DFT results

Mg3WO6 (R-3)
functional: r²SCAN
electronic part of the relative permittivity at the r²SCAN level: 3.82